First-principles data

Crystal, Space group, System, Functional, DOS near E_F (about ±0.4 eV) [states/eV per atom]
PdSe2, Pa-3, at 4 GPa, HSE06, 0.454
rhombohedral Nb₇Ni, R-3m, +1% strain applied along the [11-20] axis, LDA, 0.992